| crystal | space group | system | theory | remark | result | experiment |
|---|---|---|---|---|---|---|
| orthorhombic SiGe | Pmma | (100) facet, 11.9 Å film, hydrogen-capped | PBE | - | film thickness t between the outermost non-hydrogen atom centers 9.925 Å; shortest distance between non-H atoms 2.362 Å | - |
| GaP | - | (110) facet, 7.8 Å film | PBEsol | - | surface energy γ 0.86 J m⁻² | surface energy = 1.5 J/m² (single crystal, (110) face, indentation bend fracture) |
| hexagonal WMoS2Se2 | P-6m2 | substitutional Fe impurity at the Mo site (Fe(Mo)), 1 in 4 | PBE+D3(BJ) | - | total magnetization of the cell 2.016 Bohr magnetons; maximum local spin moment 1.846 Bohr magnetons | - |
| hexagonal MoP | - | - | PBE | - | cell length a 3.243 Å; unit cell dimension c 3.196 Å; density 7.240 g cm⁻³; average nearest-neighbour interatomic distance 2.462 Å; min. internuclear distance 2.462 Å | a = 3.23 Å (hP2), density = 7.34 g/cm³ (hexagonal, 298 K) |
| tetragonal BiVO4 | P4/nbm | (100) facet, 8.4 Å film | PBE | doubtful: it includes the strain energy of another functional's geometry | surface energy γ 0.16 J m⁻² | - |
| Al2PAs | R3m | (11-20) surface, 7.9 Å film | LDA | doubtful: it includes the strain energy of another functional's geometry | surface energy γ 0.95 J m⁻² | - |
| trigonal HfSSe | P-3m1 | substitutional P impurity at the S site (P(S)), 12.5% P | r²SCAN+rVV10 | doubtful | total magnetization of the cell 0.003 Bohr magnetons; maximum local spin moment 0.001 Bohr magnetons | - |
| tetragonal In2SbAs | P-4m2 | - | PET-OMAD-S (machine-learned potential) | - | polycrystalline shear modulus in the Voigt-Reuss-Hill approximation 21.59 GPa; Hill Young's modulus E_H 55.85 GPa; mixing energy relative to InSb and InAs in the F-43m structure 17.16 meV per atom; ν (Hill average) 0.293; polycrystalline longitudinal elastic wave velocity v_l 3.617 km s⁻¹; speed of sound (shear waves, polycrystal) 1.956 km s⁻¹ | - |